When a N self-interstitial neighboring a N self-interstitial in aluminum nitride (AlN) (charge -1, spin 1/2, about C1 symmetry, nucleus: Al with 5 N at 1.90 to 2.00 Å, 1.91 Å from the atom with the most spin) is calculated with hybrid DFT (HSE06) (remark: the isotropic part lacks core polarization), the ²⁷Al Fermi contact coupling A_iso is 9.67 MHz and the axial part b of the aluminum-27 hyperfine interaction (A∥ = A_iso + 2b) is 3.90 MHz.

We ran hybrid DFT (HSE06) on B substituting for Zn in cubic Zn₄SeS₃ (P4̄3m) (chemically ordered alloy) (remark: a charge may not be stable; the host's gap may be too narrow; this method missed its lab check) and found that its (0/-) level relative to the valence band maximum is 3.03 eV and its (0/-) level's depth below the conduction band minimum is 0.00 eV.